Calculations on Sc$_{6}$Hg$_{2}$N [Fm$\bar{3}$m, cubic] with DFT (PBEsol) yield a bulk modulus of 90 GPa.

Calculations on cubic NaCl (110) grown on monoclinic AlGa$_{3}$N$_{4}$ (010) [wurtzite (11-20)] with r2SCAN+rVV10 yield a work of separation of 0.688 J/m², a shortest distance across of 2.26 Å and an interface dipole of -1.72 eV.